DFT results

At the HSE06-D3(BJ)//r2SCAN+rVV10 level, the reaction Si-H* + Ru(tmm)(CO)3 → Si-Ru(CO)3(tmm·H)* (Ru(tmm)(CO)3 = tricarbonyl(trimethylenemethane)ruthenium) on Si(110), with one H on each top Si atom (1.25 nm² cell) (remark: not checked against measurements) shows a reaction energy to the adsorbed products, relative to the separated reactants of 0.08 eV.

According to transition-state theory on rev-vdW-DF2//r2SCAN+rVV10, the reaction [C6H6N]* + Ru(acac)2(CO)2 → [C6H6N]Ru(acac)2(CO)* + CO (Ru(acac)2(CO)2 = bis(acetylacetonato)dicarbonylruthenium) at a full inhibitor layer of aniline (bound by aniline → C6H6N* + ½ H2; 4.5 per nm²) on clean TiN(100) (1.78 nm² surface unit cell, gas-phase pressure of 10 Pa) (remark: not checked against measurements; from a constrained structure, not a true saddle; with estimated vibrations) has a log10 of the first-order rate constant for reaction of the adsorbed species, in s⁻¹, at 250 °C of -50.1.